DFT results

At the r²SCAN level, a Ga atom (bonded to 6 O at 1.91 to 2.08 Å) in amorphous oxide of In and Ga in the atomic ratio 2:1 (pristine, quenched model 5) (remark: such values missed their lab check; a learned potential made the glass) shows a ⁷¹Ga quadrupolar coupling constant C_Q of 12.2 MHz and an asymmetry ηQ of the quadrupole coupling tensor of 0.57.
At the PBEsol on HSE06 geometries level, interstitial Ir in wurtzite GaN (charge +2, spin 1/2, about Cs symmetry, nucleus: Ir with 3 N at 1.74 to 2.18 Å and 4 Ga at 2.33 to 2.73 Å, part of the defect and with the most spin) (remark: transition-metal guests' couplings missed their lab check; this charge is never the stable one; much of the isotropic part may be the PAW potential's error; the PAW potential made test molecules' isotropic parts too large; the orbital term is left out, and may be large; the isotropic part lacks core polarization) shows a ¹⁹³Ir isotropic hyperfine coupling constant A_iso of 1.10 MHz.
At the RPBE at r²SCAN's lattice level, the complex formed by Zr on the Al site and B on the Al site in wurtzite AlN in P63mc (q = -1, point group Cs) shows a shortest B–N bond length at the defect of 1.455 Å.
At the RPBE level, the B–vacancy complex in Fe in Im-3m (FM order, CN(B–Fe) = 14) (remark: not checked against measurements) shows a ZPE-uncorrected E_bind(B_i–vacancy) with attraction taken as positive of 2.08 eV and an interstitial B–vacancy binding energy including zero-point energy (positive = attractive) of 2.17 eV.
At the DD-PBE0 on HSE06 geometries level, the complex formed by Ge on the Y site and Ca on the Y site in cubic Y2O3 (charge +2, spin 1, on the Y site with 6 O at a mean 2.28 Å and the Y site with 6 O at a mean 2.28 Å, about C1 symmetry, nucleus: Y with 6 O at 2.20 to 2.46 Å, 4.7 Å from the atom with the most spin) (remark: the isotropic part lacks core polarization) shows a ⁸⁹Y isotropic hyperfine coupling constant of 4.20 MHz and an A_dip(⁸⁹Y) (A∥ = A_iso + 2A_dip) of 0.08 MHz.
According to PBEsol ΔSCF on r²SCAN+rVV10 geometries, a B atom (bonded to 3 Cl, and to N of the surface) of intact adsorbed BCl3 on clean β-Si3N4(10-10) surface (at a coverage of 0.76/nm²) (remark: its lab check passed, but had no case like this; at best metastable, as a reacted form is lower; a bond of the surface opens; less sure, as electrons probably drifted into a level that the hole pulls down) has a binding energy Eb of the boron 1s level with respect to the vacuum level of the surface without adsorbates (calibrated to one measured line) of 200.15 eV.
At the HSE06 on r²SCAN geometries level, an O atom (bonded to 1 In and 2 Ga; to 1 In and 3 Ga without the defect; 3.29 Å from the defect) at an O vacancy (charge 0; the missing O was bonded to 3 Ga; nearest metals Ga at 1.9 Å, Ga at 2.2 Å, Ga at 2.4 Å, Ga at 2.6 Å and Ga at 3.9 Å) in amorphous oxide of In and Ga in the atomic ratio 1:5 (remark: such values missed their lab check; a learned potential made the glass) shows a NQCC C_Q for ¹⁷O of 3.82 MHz.
According to r²SCAN+rVV10//rev-vdW-DF2, the reaction HCl* → Cl* + H* on Si-terminated tetragonal WSi2(112) precovered with 12.1 F per nm² (1.24 nm² cell) (remark: the same calculation in rev-vdW-DF2 missed its lab check on clean surfaces' barriers; the surface itself rearranges; the layer rearranges into a higher form than its reference, and a lower one may exist; the layer has a lower arrangement that the search missed; the search may have missed a lower arrangement of the layer; may include a further rebuilding of the surface; the saddle is mainly another motion than the bond's breaking) has a transition-state energy relative to the separately adsorbed products of 2.08 eV.
According to HSE06 on r²SCAN geometries, an O atom (bonded to 2 In and 2 Zn; 2.82 Å from the defect) at an O vacancy (charge +2; the missing O was bonded to 1 In and 2 Ga; nearest metals In at 2.4 Å, Ga at 2.4 Å, Zn at 2.7 Å, Zn at 2.8 Å and Zn at 3.0 Å) in amorphous In-Ga-Zn oxide (In:Ga:Zn = 1:2:1) (remark: such values missed their lab check; a learned potential made the glass) has a NQCC C_Q for ¹⁷O of 2.26 MHz.
At the r²SCAN ΔSCF on r²SCAN+rVV10 geometries level, a Co atom (in C5H5Co; bonded to 5 C, and to 2 O of the surface) of the adsorbed product of the step O-H* + CoCp2 → O-Co(C5H5)* + CpH on hydroxylated (-111) surface of monoclinic HfO2 with 2.3 terminal and 2.3 bridging OH groups per nm² (at a coverage of 0.76/nm²) (remark: not checked against measurements; the product may have lower forms; about the mean of a spin-split line; less sure for a transition metal in a compound) shows an initial-state part of the Co 2p3/2 shift (relative to Co bonded to 7 C in gaseous CoCp(CO)2) of -0.67 eV.
According to r²SCAN, O migration by the interstitial mechanism in NiSi in Pnma (at the highest saddle for diffusion in three dimensions, O next to 1 Si and 2 Ni) has a QTAIM atomic charge q(O) of -1.45 e and an oxygen atomic volume V from Bader partitioning of 9.6 Å^3.
According to r²SCAN+rVV10, the reaction SiH3* → SiH3(g) (desorption of a radical) at a surface C atom on (111) surface of diamond covered with hydrogen except at the reaction site (adjacent C-H group, surface supercell of 0.88 nm²) (remark: not checked against measurements) has a desorption energy of 3.01 eV.
According to r²SCAN + a Boltzmann size-effect model, B6 Nb5 in Cmmm (orientation-averaged, single crystal, totally diffuse boundaries (p = 0), setting with a < b) (remark: not checked against measurements; its bulk resistivity comes from a calculation that missed its lab check) has an electrical resistivity at T = 295 K for a square cross-section interconnect line with 5 nm width of 37.4 micro-ohm cm, an electrical resistivity at T = 295 K for a square cross-section interconnect line with 10 nm width of 24.6 micro-ohm cm, an electrical resistivity at T = 295 K for a square cross-section interconnect line with 20 nm width of 18.2 micro-ohm cm and an electrical resistivity at T = 295 K for a square cross-section interconnect line with 50 nm width of 14.4 micro-ohm cm.
At the HSE06 level, Mo on Zn's site in MgZnSe2 in P-4m2 (an ordered alloy) shows a Mo–Se nearest-neighbour bond length for charge -1 of 2.57 Å and a displacement of Mo from the lattice site in charge state -1 of 0.51 Å.
According to LAK ΔSCF on r²SCAN geometries, an In atom (with a share of the trapped electrons; neighbours O at 2.14, 2.20 and 2.27 Å; nearest metal In at 2.84 Å; 3.62 Å from the defect) at interstitial H (charge -1; as a hydroxyl; nearest metals Zn at 2.5 Å, In at 2.7 Å, In at 2.8 Å, In at 3.0 Å and Zn at 3.1 Å) in amorphous oxide with a metal composition of In:Ga:Zn = 2:1:2 (remark: not checked against measurements; a learned potential made the glass; metals trap two of the electrons, and in HSE06 such forms are almost never as stable as charge +1; includes a lasting rearrangement of the glass; without the cell's charged background, about 0.2 eV higher per unit of positive charge) has an In 3d binding energy relative to the average for indium in the defect-free film of -0.07 eV.
At the harmonic transition-state theory on RPBE//rev-vdW-DF2 level, the reaction MoH2Cp2* + H* → MoHCp2* + H2* on Mo(110) (remark: an adsorbate's ring lies on the surface, and has nearly left its metal; the barrier may be far too high, as the path may not begin at the reactant's lowest pose; probably too high; only an estimate, as no saddle converged) shows a log10(kf/s⁻¹) at 200 °C, per site at unit coverages of -13.8, a log10(kf/s⁻¹) at 300 °C, per site at unit coverages of -8.5, a log10(kf/s⁻¹) at 400 °C, per site at unit coverages of -4.8 and a log10 of the reverse rate coefficient in s⁻¹ per surface site at 300 °C, for unit coverages of the reacting species of -2.9.
At the r²SCAN level, Cl on C's site next to interstitial O in 4H-SiC in P63mc (4H polytype, charge +3, on the C site with 4 Si at 1.88 to 1.90 Å) shows a net atomic charge from Bader analysis for one Si atom 1.9 Å from the center of the defect of 2.73 e, a net atomic charge from Bader analysis for one C atom 2.1 Å from the center of the defect of -1.52 e, a net atomic charge from Bader analysis for one Si atom 2.3 Å from the center of the defect of 2.70 e, a net atomic charge from Bader analysis for one C atom 2.5 Å from the center of the defect of -2.71 e, a net atomic charge from Bader analysis for one Si atom 2.6 Å from the center of the defect of 2.86 e and a net atomic charge from Bader analysis for one Si atom 2.7 Å from the center of the defect of 2.70 e.
At the r²SCAN level, F on O's site next to a vacancy of Ti in rutile TiO2 in P42/mnm (charge -3) (remark: such values missed their lab check) shows an O 1s XPS binding energy shift from the pristine host (initial-state approximation, one atom 2.2 Å away from the defect center) of -0.24 eV, an initial-state contribution to the O 1s XPS binding-energy shift from the pristine crystal, averaged over 2 atoms 2.3 Å from the defect centre of -0.12 eV, an O 1s XPS binding energy shift from the pristine host (initial-state approximation, one atom 2.5 Å away from the defect center) of -0.35 eV, a mean O 1s BE shift vs. defect-free bulk in the initial-state approximation (2 atoms 3.0 Å from the defect centre, lower-valued of 2 groups at this distance) of -0.03 eV, an O 1s BE(defective) − BE(pristine), initial state only, 2-atom mean for the higher-valued of 2 kinds of site at 3.0 Å from the defect centre of 0.08 eV and an O 1s XPS binding energy shift from the pristine host (initial-state approximation, one atom 3.2 Å away from the defect center) of -0.34 eV.
At the LC-ωPBE-D3(BJ)/SMD//B3LYP-D4 with no outer waters and a literature proton hydration energy level, the aqueous equilibrium [Fe(C6H5O7)(H2O)3]⁻ ⇌ [Fe(C6H5O7)(OH)(H2O)2]²⁻ + H⁺ (ligand, in any protonation state: citrate) (remark: the same calculation in ωB97M-V/SMD missed its lab check; the method's mean absolute error on like measurements is 4.1 log units) shows an acid dissociation constant (pKa) at 25 °C of 12.7.
According to RPBE//rev-vdW-DF2, Pt(CO) adsorbed on Si-terminated PtSi(011) (axes b < a < c) with 5.1 Cl per nm² adsorbed beforehand (1.58 nm² surface supercell) (remark: the same calculation in rev-vdW-DF2 missed its lab check on clean surfaces; the surface itself rearranges) has a formation energy taking Pt(s), CH4(g), H2O(g) and H2(g) as the reference states of 2.16 eV and a weakening of adsorption relative to the clean surface (positive if weaker) of 1.09 eV.
According to harmonic transition-state theory on RPBE//rev-vdW-DF2, MoO2Cl2(ads) → MoO2Cl(ads) + Cl(ads) on Si-terminated Mo3Si(110), N(CH3)2-precovered at 3.7 nm⁻² (1.35 nm² surface supercell) (remark: the layer rearranges into a higher form than its reference, and a lower one may exist; the search may have missed a lower arrangement of the layer; may be too fast, as any rise to the separated fragments isn't counted; the reactant is unbound in this method, so this means little) has a log10 of the forward rate coefficient in s⁻¹ at 200 °C of 6.6, a log10 of the forward rate coefficient in s⁻¹ at 300 °C of 7.7 and a log10 of the forward rate coefficient in s⁻¹ at 400 °C of 8.5.
According to RPBE on r²SCAN geometries, an additional magnesium atom in the amorphous NbN matrix (largest-void insertion with ionic relaxation, mean of the per-site values) (remark: the same calculation in r2SCAN missed its lab check; a learned potential made the glass; an estimate, as the glass settled further at some sites; the glass settled further at some sites; single hops understate the barrier to diffusion) has a solution energy at the saddle point of the lowest-barrier hop, relative to bulk Mg of 1.65 eV.
According to PBEsol on r²SCAN+rVV10 geometries, a free-standing (100) film of 6 cation layers cut from non-polar orthorhombic (Pbcn) Hf0.5Zr0.5O2 (indexed on a 4.9 × 5.7 × 5.2 Å cell, Hf and Zr in alternate planes, with 1 × (O replaced by NH) on each face per 30 Å² cell) (remark: not checked against measurements; it may have no barrier to the lower form; only metastable) has a surface energy σ (mean of both faces, relative to the crystal and free NH3 and H2O at 0 K) of 2.42 J m-2 and a formation energy relative to bulk monoclinic P21/c and gas-phase NH3 and H2O at 0 K of 894.1 meV per cation.
At the HSE06 ΔSCF on r²SCAN+rVV10 geometries level, a Zr atom (in Cl3Zr; bonded to 3 Cl, and to 2 F and O of the surface) of reacted ZrCl4 (split into Cl3F2Zr (with F2 from the slab, on O and Zn) and Cl (on Zn)) on fluorinated ZnO(10-10) (wurtzite) with F at 11.9 per nm² (at a coverage of 0.75/nm²) (remark: its lab check passed, but had no case like this; the surface is metastable, as it has a lower form; its calibration, in a metal, may not carry over; other products may be lower; less sure, as electrons probably drifted into a level that the hole pulls down; less sure for a transition metal in a compound) shows a binding energy Eb of the zirconium 3d5/2 level with respect to the vacuum level of the surface without adsorbates (calibrated to one measured line) of 189.70 eV.
According to RPBE on rescaled rev-vdW-DF2 geometries, a substitutional Sn impurity at a lattice site 0.3 Å beneath the (10-11) surface of Ru (remark: the same calculation in rev-vdW-DF2 missed its lab check on pure metals) has a formation energy of substitutional Sn on the Ru site (relative to bulk solid α-Sn and Ru) of -1.32 eV and a segregation energy relative to the equivalent site 4.4 Å below the surface (negative if this site is favored) of -2.12 eV.
At the PBEsol level, vacancy-mediated vanadium diffusion on the Nb sublattice in Nb in Im-3m (path: the lowest for long-range travel) (remark: this method makes the host too soft in shear; an unconfirmed saddle; this method missed its lab check) shows a minimum ∂Em/∂ε_biax over orientations, (110) plane, tensile strain positive of -64 meV/%, a strain derivative of the migration barrier for biaxial strain in the (110) plane (tensile positive), maximum over orientations of 50 meV/% and a slope of the hopping barrier versus tensile strain for uniaxial loading along [100] of -4 meV/%.
At the r²SCAN+rVV10 level, the etch step F2(g) → F (on a further Si and a further Si) + F (on the site's neighbour Si), with the surface's Si-Si parted (the first reaction of F2 near the Si-Si back bond of (*Si)2(*SiH)SiH; biaxially strained by -2%) on Si(100)-2×1 with the dangling bond of every dimer atom saturated by one H (1.14 nm² supercell) (remark: its k-points omit Γ, so the gap may be too wide) shows a pre-reaction highest occupied energy level of the slab with respect to vacuum of -5.05 eV and an E_LUMO − E_vac of the slab before reaction of -3.39 eV.
According to r²SCAN ΔSCF on r²SCAN+rVV10 geometries, an N atom (in C2H6N; bonded to 2 C, and to Si of the surface) of reacted HfCp(NMe2)3 (split into C9H17HfN2 (on Ge) and C2H6N (on Si)) on clean Si0.5Ge0.5(100)-p(2×2) with buckled dimers (at a coverage of 0.82/nm²) (remark: its lab check passed, but had no case like this; one random arrangement of the alloy; other products may be lower) has a binding energy Eb of the nitrogen 1s level with respect to the vacuum level of the surface without adsorbates (calibrated to one measured line) of 403.06 eV.
At the r²SCAN level, an O atom (bonded to 2 Ga and 1 Zn; 3.78 Å from the defect) at interstitial H (charge -1; as a hydroxyl; nearest metals Ga at 2.5 Å, Zn at 2.5 Å, Zn at 2.5 Å, Zn at 2.6 Å and Ga at 2.7 Å) in amorphous oxide of Ga and Zn in the atomic ratio 2:1 (remark: not checked against measurements; a learned potential made the glass; metals trap two of the electrons; includes a lasting rearrangement of the glass; without the cell's charged background, about 0.2 eV higher per unit of positive charge; with the core hole its sign may differ) shows an initial-state ΔBE(O 1s) vs. the O mean in the defect-free film of 0.04 eV and an initial-state O 1s core-level binding energy shift relative to the same atom in the defect-free structure of -0.02 eV.
At the PBEsol level, Re_6 on clean β-Mo2N(001) (without surface reaction) (remark: the same calculation in r2SCAN+rVV10 missed its lab check; a larger cell may hold a lower, longer shape; rests on an intact structure that is metastable against reacting with the surface) shows an energy change on going from the flat-lying to the heaped or upright form of -1.11 eV.
According to LDA, 2D α-In2Se3-like GaInSSe2 with the bottom-to-top atomic sequence Se-Ga-S-In-Se (geometry optimized from a polar guess, CN 4 metal at the bottom and CN 6 metal at the top) (remark: not checked against measurements) has a lattice parameter a of 3.834 Å, a distance between the top and bottom atomic planes of 6.24 Å, a height of the central anion above the average metal height of 0.300 Å, a 2D polarization Pz (+z upward, normal to the layers) of -12.84 pC/m and an electric potential of the vacuum above relative to the vacuum below of -1.450 V.
According to RPBE, a Re adatom on Cu(110) (remark: the same calculation in r2SCAN+rVV10 missed its lab check on metal adatoms; the adatom is metastable, as it's lower once it enters or rearranges the surface; functionals disagree on its spin) has an Ead, free-atom reference (negative for exothermic adsorption) of -3.166 eV.